Relaxed structures from a DFT study of an As dangling bond (backed by one As, one Ga and one In) near the interface of Al2O3 on As-terminated In0.5Ga0.5As(001)

They can include metastable forms and reference structures, such as a clean host or a free molecule. Learned potentials proposed many of the starting structures, and made any amorphous part.

A reaction's end (Al58As56Ga24H7In24NO81), relaxed in r2SCAN:
251
Lattice="11.849 0 0 0 11.7451 0 -0.5169 -0.4714 31.2563" pbc="T T T"
As 0.899 0.689 0.233
As 8.017 2.078 0.193
As 4.188 4.727 0.235
As 8.13 7.771 0.253
As 10.653 4.846 0.431
H 5.292 5.752 0.438
As 0.686 6.502 0.519
As 9.624 9.725 0.626
As 3.453 9.337 0.672
In 11.808 2.747 1.556
In 5.794 8.734 1.565
Ga 2.639 11.463 1.622
Ga 8.549 0.015 1.741
In 5.76 2.923 1.665
Ga 2.638 5.722 1.914
Ga 9.016 5.955 1.873
In 11.71 8.619 1.878
As 4.11 1.312 3
As 10.091 1.395 3.119
As 7.396 4.417 3.108
As 4.193 7.196 3.197
As 7.261 10.191 3.204
As 1.424 4.111 3.292
As 1.391 10.135 3.326
As 10.137 7.316 3.516
Ga 8.691 2.839 4.577
In 5.649 11.669 4.632
Ga 2.85 2.727 4.672
In 5.715 5.708 4.691
Ga 2.808 8.64 4.685
In 11.581 11.624 4.679
In 11.715 5.647 4.755
Ga 8.646 8.767 4.77
As 1.417 1.303 6.128
As 7.312 1.372 6.071
As 4.122 10.161 6.143
As 4.161 4.206 6.166
As 10.018 4.243 6.153
As 1.443 7.184 6.161
As 7.277 7.234 6.157
As 10.026 10.192 6.211
Ga 8.651 -0.073 7.595
In 5.754 2.773 7.643
In 11.663 2.786 7.592
Ga 2.779 5.703 7.593
Ga 8.662 5.761 7.594
In 5.706 8.705 7.642
In 11.654 8.657 7.606
Ga 2.75 11.592 7.62
As 4.126 1.312 9.094
As 10.035 1.348 9.059
As 1.392 4.278 9.064
As 7.311 4.301 9.088
As 4.106 7.184 9.059
As 10.025 7.213 9.077
As 1.389 10.131 9.089
As 7.314 10.198 9.078
In 11.625 -0.128 10.525
Ga 2.754 2.808 10.518
Ga 8.693 2.829 10.513
In 11.603 5.712 10.534
Ga 2.742 8.623 10.53
Ga 8.67 8.722 10.537
In 5.733 -0.121 10.597
In 5.67 5.736 10.56
As 1.351 1.385 11.968
As 7.331 1.422 12.022
As 4.094 4.242 12.046
As 10.05 4.215 12.031
As 1.332 7.182 11.997
As 7.27 7.241 11.971
As 4.148 10.065 11.973
As 10.045 10.183 12.028
Ga 2.754 -0.148 13.279
Ga 8.615 5.721 13.355
Ga 8.73 -0.005 13.471
Ga 2.639 5.671 13.462
In -0.22 8.682 13.49
In -0.203 2.783 13.581
In 5.746 2.846 13.566
In 5.726 8.658 13.561
As 4.069 1.247 14.792
As 9.91 7.167 14.814
As 1.401 10.271 14.811
As 3.981 7.136 14.885
As 7.376 10.285 14.875
As 7.289 4.446 15.016
As 10.089 1.351 15.145
As 1.357 4.233 15.112
Ga 2.832 8.859 16.237
In 5.576 -0.202 16.343
Ga 8.714 8.765 16.292
Ga 2.746 2.528 16.439
Ga 8.659 2.968 16.444
In 11.459 5.771 16.372
In 5.484 5.751 16.523
In -0.119 -0.225 16.607
As 0.721 7.924 17.402
As 6.545 7.976 17.524
H 8.322 0.378 17.711
As 7.219 1.424 17.717
As 4.533 3.586 17.696
As 4.629 9.605 17.85
As 2.037 0.606 17.895
As 10.626 9.428 17.866
As 9.936 4.58 18.181
H 1.007 7.514 18.836
Al 3.026 4.07 19.406
O 9.565 -0.223 19.599
H 0.611 9.96 19.63
Al -0.214 3.922 19.827
O 1.415 4.742 19.801
O 6.848 5.918 19.81
O -0.097 2.101 19.889
Al 6.899 7.853 19.931
H 2.116 10.558 19.864
Al 8.603 5.721 19.968
Al 7.364 1.796 20.14
Al 1.502 1.325 20.188
O 6.897 9.636 20.159
Al 10.266 1.174 20.27
H 1.778 9.034 20.295
N 1.39 9.979 20.297
O 4.459 0.357 20.404
O 9.014 2.415 20.415
O 8.732 7.499 20.427
Al 8.305 10.686 20.416
O 2.796 2.601 20.524
O 3.844 5.263 20.498
Al 5.609 10.844 20.649
O 6.02 2.802 20.757
O 7.112 0.194 20.886
Al 4.435 1.973 20.852
Al 5.483 5.768 20.899
Al 2.191 5.911 21.122
O 5.472 7.534 21.153
O 2.613 7.624 21.407
O 11.038 4.021 21.487
O 8.672 4.897 21.544
O 1.042 0.487 21.754
O 0.479 6.29 21.76
Al 9.748 8.255 21.751
O 9.085 9.927 21.823
O 11.456 8.812 21.887
O 10.372 0.82 22.038
Al 9.382 3.286 22.004
O 4.727 10.05 22.041
Al 4.143 8.329 22.068
Al 0.762 10.456 22.16
O 6.227 5.114 22.417
Al 6.192 3.312 22.513
Al 0.999 7.84 22.488
O 4.365 2.664 22.582
O 7.818 2.522 22.659
Al 0.37 4.736 22.682
O 2.338 5.038 22.674
Al -0.09 1.672 22.933
O 1.082 2.992 22.865
Al 2.778 3.405 22.923
Al 7.944 5.769 22.901
Al 9.787 11.101 22.931
O 9.109 7.136 23.019
O 1.915 9.451 23.041
O 10.289 2.837 23.593
O 11.378 10.796 23.61
Al 4.82 10.982 23.609
O 5.929 0.76 23.744
O 4.067 7.714 23.758
O 8.524 -0.069 23.987
Al 7.551 1.411 23.999
O 3.58 0.522 24.214
O 1.148 7.448 24.216
O 6.101 3.217 24.347
O 8.422 4.719 24.306
O 6.166 9.981 24.339
O -0.311 5.107 24.352
Al 4.687 1.935 24.481
O 7.016 6.705 24.49
O 0.529 1.246 24.574
Al 2.539 8.649 24.604
O 3.1 3.207 24.739
O 9.021 9.204 24.68
Al 10.072 4.144 24.806
Al 8.772 7.517 24.75
Al 5.277 7.101 24.871
O 3.814 9.96 24.865
Al 7.784 10.323 24.908
Al 6.708 4.777 25.077
Al 0.006 -0.306 25.173
O 4.984 5.414 25.333
Al 0.71 6.194 25.371
Al 1.628 2.274 25.474
Al 3.086 -0.349 25.742
O 7.941 1.652 25.77
Al 3.522 4.584 25.9
O 1.399 10.639 25.852
O 2.329 5.804 26.002
O 9.636 6.802 26.036
Al 5.388 9.82 25.985
O 10.57 0.208 26.338
O 4.968 1.987 26.298
O 9.908 3.433 26.416
O 5.334 8.073 26.352
O 2.324 8.398 26.377
O 2.524 1.165 26.504
O 0.888 3.434 26.455
Al 9.557 1.68 26.577
O 7.146 10.226 26.557
Al 6.606 2.396 26.695
O 6.875 4.16 26.716
O 4.491 11.048 26.919
O 0.277 6.764 27.015
O 11.172 9.28 27.225
Al 10.505 7.605 27.331
Al 1.168 9.511 27.337
O 3.502 3.809 27.523
Al 2.134 6.948 27.524
Al 3.58 1.995 27.665
Al 10.749 10.908 27.849
Al 5.209 7.604 28.085
Al 1.115 3.584 28.154
Al 7.811 9.974 28.172
O 9.435 1.927 28.347
Al 9.727 3.714 28.261
Al 6.793 4.866 28.329
O 3.85 6.489 28.255
O 8.57 8.41 28.254
O 0.572 11.123 28.337
O 6.962 2.008 28.352
O 6.622 6.603 28.456
O 9.142 11.134 28.528
O 1.788 8.434 28.699
Al 4.84 11.149 28.685
O 1.945 2.111 28.795
O 11.353 4.1 28.77
O 8.498 4.909 28.754
O 1.703 5.262 28.771
O 10.361 6.765 28.925
O 4.736 9.127 28.855
O 4.568 1.279 28.966
Al 3.645 4.87 29.023
O 6.664 11.099 28.994
Al 8.058 0.779 29.13
Al 8.484 6.843 29.12
O 5.483 4.077 29.204
O 3.051 11.022 29.243
Al 1.614 0.412 29.402
Al -0.063 5.75 29.363
Al 3.075 9.26 29.623
Al 5.792 2.341 29.678
H 9.517 9.482 30.45

A reaction's end (Al58As56Ga24H7In24NO81), relaxed in r2SCAN:
251
Lattice="11.849 0 0 0 11.7451 0 -0.5169 -0.4714 31.2563" pbc="T T T"
As 0.946 0.738 0.233
As 7.959 2.084 0.245
As 4.146 4.686 0.199
As 8.131 7.727 0.255
As 10.649 4.803 0.378
H 5.253 5.707 0.411
As 0.667 6.475 0.469
As 3.491 9.352 0.646
As 9.615 9.688 0.639
In 11.805 2.744 1.57
In 5.812 8.701 1.558
Ga 2.661 11.459 1.613
Ga 8.535 -0.01 1.741
In 5.73 2.919 1.687
Ga 9.017 5.912 1.846
Ga 2.622 5.691 1.887
In 11.705 8.579 1.875
As 4.12 1.281 3.019
As 10.094 1.362 3.113
As 7.398 4.394 3.111
As 4.193 7.161 3.169
As 7.272 10.151 3.21
As 1.428 4.094 3.297
As 1.402 10.105 3.298
As 10.148 7.254 3.506
Ga 8.697 2.802 4.575
In 5.669 11.632 4.642
Ga 2.857 2.695 4.674
In 5.72 5.688 4.687
Ga 2.819 8.607 4.663
In 11.594 11.584 4.666
In 11.727 5.615 4.777
Ga 8.665 8.716 4.764
As 1.435 1.254 6.122
As 7.338 1.325 6.079
As 4.14 10.11 6.136
As 4.184 4.164 6.163
As 10.035 4.19 6.156
As 1.473 7.148 6.161
As 7.299 7.189 6.159
As 10.055 10.139 6.203
In 5.777 2.727 7.646
In 11.685 2.731 7.591
Ga 2.807 5.657 7.596
Ga 8.683 5.706 7.597
In 11.684 8.611 7.612
In 5.728 8.658 7.642
Ga 2.773 11.538 7.616
Ga 8.682 11.614 7.597
As 4.16 1.245 9.091
As 10.074 1.282 9.064
As 1.421 4.218 9.058
As 7.345 4.241 9.097
As 4.148 7.123 9.065
As 10.061 7.15 9.076
As 1.428 10.072 9.097
As 7.349 10.134 9.079
Ga 2.788 2.743 10.507
Ga 8.734 2.764 10.518
In 11.634 5.642 10.539
Ga 2.787 8.559 10.538
Ga 8.707 8.651 10.539
In 11.663 11.55 10.537
In 5.715 5.68 10.576
In 5.771 11.558 10.601
As 1.399 1.32 11.968
As 7.383 1.347 12.021
As 10.091 4.141 12.049
As 4.133 4.166 12.035
As 1.38 7.101 11.996
As 7.335 7.162 11.995
As 4.208 9.983 11.986
As 10.082 10.104 12.03
Ga 2.811 11.529 13.27
Ga 8.674 5.644 13.405
Ga 8.776 -0.083 13.481
In 5.801 2.782 13.548
Ga 2.684 5.585 13.461
In -0.184 8.589 13.481
In -0.158 2.702 13.593
In 5.794 8.575 13.586
As 4.149 1.177 14.774
As 1.439 10.19 14.768
As 4.062 7.005 14.885
As 9.998 7.07 14.872
As 7.449 10.203 14.904
As 1.408 4.146 15.127
As 7.325 4.347 15.051
As 10.137 1.264 15.156
Ga 2.896 8.771 16.138
Ga 8.807 8.693 16.335
Ga 2.796 2.423 16.415
In 5.635 11.476 16.354
Ga 8.689 2.853 16.474
In 11.498 5.62 16.462
In 5.537 5.635 16.6
In -0.039 11.444 16.6
As 0.861 7.791 17.396
As 6.579 7.922 17.507
H 8.409 0.259 17.758
As 2.142 0.498 17.816
As 7.302 1.295 17.78
As 4.53 3.442 17.788
As 4.626 9.525 17.796
As 10.773 9.346 17.891
As 9.896 4.434 18.221
H 2.497 8.038 19.136
N 1.612 7.53 19.204
Al 2.944 3.991 19.422
H 10.805 7.144 19.36
O 9.624 -0.287 19.728
O 1.313 4.637 19.664
Al -0.217 3.71 19.829
O 6.806 5.916 19.804
H 1.032 8.167 19.754
H 11.14 6.738 19.892
Al 6.871 7.88 19.919
O -0.015 1.93 19.954
Al 8.555 5.724 19.952
Al 1.573 1.051 20.097
Al 7.463 1.753 20.205
O 6.902 9.663 20.169
O 4.555 0.392 20.303
O 3.751 5.298 20.406
O 8.676 7.506 20.433
Al 10.394 1.022 20.493
O 9.14 2.319 20.514
Al 8.331 10.669 20.52
O 2.724 2.523 20.628
Al 4.499 2.026 20.688
O 6.113 2.83 20.679
Al 5.648 10.881 20.699
Al 2.009 6.065 20.777
Al 5.401 5.799 20.854
O 7.161 0.187 21.004
O 5.43 7.565 21.104
O 1.177 -0.114 21.324
O 11.123 3.896 21.554
O 8.706 4.972 21.573
O 0.342 6.463 21.634
O 2.638 7.585 21.564
Al 9.848 8.244 21.657
O -0.298 8.918 21.88
O 9.124 9.869 21.883
Al 9.331 3.346 21.991
Al 4.155 8.353 22.086
O 4.728 10.081 22.05
O 10.518 0.731 22.268
O 2.005 4.838 22.327
O 4.407 2.715 22.447
Al 6.17 3.373 22.433
O 6.203 5.175 22.377
Al 0.652 10.424 22.42
Al 1.077 7.859 22.518
O 7.783 2.58 22.621
Al 0.234 4.996 22.58
Al 2.707 3.288 22.651
Al 7.91 5.931 22.896
O 9.297 7.169 22.984
O 1.888 9.428 23.158
Al 9.732 10.852 23.229
Al 11.425 1.869 23.307
O 1.23 2.532 23.266
O 10.088 2.995 23.645
Al 4.782 11.021 23.608
O 5.877 0.787 23.734
O 4.13 7.768 23.787
O 11.398 10.759 23.853
O 8.466 0.042 24.001
Al 7.469 1.504 23.991
O 3.522 0.562 24.116
O 7.105 7.091 24.225
O 1.248 7.27 24.186
O 6.108 3.193 24.285
O -0.381 5.151 24.28
Al 4.625 1.996 24.406
O 8.32 4.876 24.355
O 6.13 10.049 24.386
O 9.052 9.457 24.53
O 3.228 3.369 24.579
Al 8.827 7.731 24.617
Al 2.592 8.579 24.628
Al 5.427 7.22 24.824
Al 9.969 4.302 24.856
O 3.768 10.017 24.883
O 0.017 1.445 24.984
Al 7.716 10.474 24.967
Al 6.701 4.642 25.1
Al 1.55 2.473 25.162
O 5.156 5.513 25.29
Al -0.109 -0.233 25.407
Al 0.858 5.965 25.375
Al 3.015 -0.241 25.68
O 7.891 1.688 25.791
Al 3.644 4.648 25.809
O 2.546 5.951 25.98
O 9.594 6.986 25.954
Al 5.318 9.896 26.011
O 1.365 10.792 25.974
O 4.937 2.022 26.242
O 1.011 3.813 26.186
O 2.455 1.38 26.26
O 5.355 8.136 26.346
O 9.877 3.474 26.417
O 2.259 8.487 26.379
O 10.335 0.084 26.48
Al 9.516 1.694 26.591
O 7.113 10.309 26.606
O 6.847 4.103 26.746
Al 6.555 2.345 26.759
O 0.329 6.684 26.939
O 4.418 11.174 26.892
Al 10.629 7.558 27.224
O 11.159 9.267 27.263
Al 1.149 9.595 27.376
Al 3.508 2.065 27.529
O 3.515 3.882 27.453
Al 2.178 7.017 27.498
Al 1.137 3.704 27.95
Al 10.624 10.842 27.983
Al 5.232 7.654 28.075
Al 9.712 3.739 28.278
Al 6.778 4.865 28.338
O 3.86 6.566 28.29
Al 7.684 10.056 28.271
O 6.894 2.038 28.425
O 9.376 1.97 28.359
O 6.609 6.598 28.42
O 8.379 8.501 28.391
O 0.457 11.151 28.394
O 1.84 2.158 28.594
O -0.474 4.146 28.635
O 8.487 4.939 28.743
O 1.718 5.313 28.709
O 1.766 8.465 28.699
O 9.051 11.148 28.713
Al 4.749 11.25 28.659
O 10.349 6.797 28.825
O 4.71 9.198 28.793
O 4.448 1.372 28.905
Al 3.64 4.917 28.983
O 6.544 11.205 29.029
Al 8.452 6.886 29.084
Al 8.005 0.838 29.208
O 5.442 4.125 29.209
O 2.97 11.062 29.189
Al -0.06 5.776 29.301
Al 1.549 0.49 29.352
Al 3.065 9.299 29.601
Al 5.671 2.383 29.706
H 9.522 9.422 30.466
